Computed values

Q: What does r2SCAN give for Ca2CuAlO4 in P4/mmm?
A: The total magnetic moment per atom is 0.0 μB per atom.

Q: What does r²SCAN+rVV10 give for cubic PtSr2 in Fm-3m, #225?
A: The total magnetic moment per atom is 0.0 μB per atom.

Q: What does r2SCAN give for orthorhombic Lu2Ca5O8 in Immm, #71?
A: The total magnetic moment per atom is 0.0 μB per atom.

Task: estimate the r2SCAN result for monoclinic CuBiCl4 in P21/c, #14.
Answer: total magnetic moment per atom 0.0 μB per atom